Compound, Functional, Remark, Binding energy of the free neutral atom to the sheet (positive if bound) [eV]
single Cr adatom on a freestanding 1T-SnS₂ monolayer, r²SCAN+rVV10, "the adatom has sunk in, nearly as a split interstitial; not checked against measurements", 3.24
Ni-adatom defect on free-standing monolayer SnS in the puckered phase, rev-vdW-DF2, the same atoms are lower as another defect; not checked against measurements, 3.75